Cu2Sb-type MnAlGe [P4/nmm, tetragonal], -1% (110) biaxial strain by DFT-r2SCAN → minimum optical phonon frequency ω_min at the Γ point (imaginary modes negative) 124.0 cm^-1
rhombohedral ZnIn2HfO6 [R3, rhombohedral] by DFT-PBEsol → θD^el 383.7 K
Sc2Ti4C3 [C2/m], on the lattice of Zr4Sc2C3 by PET-MAD-S 1.6 (machine-learned potential) (remark: without LO-TO splitting) → highest Γ-point phonon frequency 502 cm^-1
monoclinic Ba2SnF8 [C2/m, monoclinic] by MS1 → formation enthalpy -3.31 eV atom⁻¹
Mg2GaBiO6 [R3], -4.5% biaxial strain in the (10-10) plane by GW (G0W0@HSE06) → calculated minimum direct energy gap 3.776 eV
rhombohedral In2Al3As4Sb [R3m, rhombohedral] by DFT-HSE06 → volume per atom 26.4 Å3/atom
BaLaPd2Ga2 [P-3m1] by SCAN+rVV10 → calculated band gap 0.00 eV
tetragonal Ta8Pd [I4/mmm, tetragonal], under 3 GPa pressure by DFT-PBEsol → volume per atom 17.1 Å3/atom